Compound  Symmetry  System  Method  Result
ZnGaAlGeN4  Pc, no. 7  -  Boltzmann transport at a constant relaxation time (r²SCAN's bands fitted to HSE06's, with spin-orbit coupling)  maximum n-type power factor at 600 K (τ = 10 fs) 5.6 μW/(cm K²); best-axis power factor S²σ at optimal electron doping at 600 K for a relaxation time of 10 fs 6.0 μW/(cm K²); p-type PF_max (600 K, τ = 10 fs) 38.2 μW/(cm K²); (S²σ)_max for hole doping along the highest-PF axis (CRTA, τ = 10 fs, T = 600 K) 44.3 μW/(cm K²); conductivity mass for p-type doping of 10²¹ cm⁻³ at 600 K 1.91 m0; Seebeck coefficient at 600 K and a hole concentration of 10²¹ cm⁻³ in the constant relaxation time approximation 161 μV/K
ZnAl2SnN4  I-4  temperature: 600, bands: hse06, doping: 21  Boltzmann transport at a constant relaxation time (r²SCAN's bands fitted to HSE06's, with spin-orbit coupling)  maximum n-type power factor at 600 K (τ = 10 fs) 5.6 μW/(cm K²); best-axis power factor S²σ at optimal electron doping at 600 K for a relaxation time of 10 fs 5.6 μW/(cm K²); peak σS² along the most favorable axis relative to σS² along the least favorable axis at equal n-type doping (600 K) 1.0; Seebeck coefficient at 600 K and a hole concentration of 10²¹ cm⁻³ in the constant relaxation time approximation 214 μV/K; conductivity mass for p-type doping of 10²¹ cm⁻³ at 600 K 1.61 m0; complexity factor N_v*K* for p-type doping of 10²¹ carriers/cm³ at 600 K 6.2
YAs  P-6m2  -  Boltzmann transport at a constant relaxation time (r²SCAN's bands fitted to HSE06's, with spin-orbit coupling)  maximum n-type power factor at 600 K (τ = 10 fs) 37.3 μW/(cm K²); best-axis power factor S²σ at optimal electron doping at 600 K for a relaxation time of 10 fs 30.9 μW/(cm K²); thermopower of the undoped material at 600 K 16 μV/K; conductivity effective mass at an electron concentration of 10²⁰ cm⁻³ and 600 K 0.15 m0; thermopower at 600 K for electron doping of 10²⁰ cm⁻³ within the constant scattering time approximation -113 μV/K; transport effective mass of holes for p = 10²⁰ cm⁻³ at 600 K 0.10 m0
CsRbCd2Br6  R32, no. 155  temperature: 600, bands: hse06, doping: 21  Boltzmann transport at a constant relaxation time (r²SCAN's bands fitted to HSE06's, with spin-orbit coupling)  maximum n-type power factor at 600 K (τ = 10 fs) 5.7 μW/(cm K²); best-axis power factor S²σ at optimal electron doping at 600 K for a relaxation time of 10 fs 6.0 μW/(cm K²); peak σS² along the most favorable axis relative to σS² along the least favorable axis at equal n-type doping (600 K) 1.1; Seebeck coefficient at 600 K and a hole concentration of 10²¹ cm⁻³ in the constant relaxation time approximation 144 μV/K; conductivity mass for p-type doping of 10²¹ cm⁻³ at 600 K 1.68 m0; complexity factor N_v*K* for p-type doping of 10²¹ carriers/cm³ at 600 K 2.2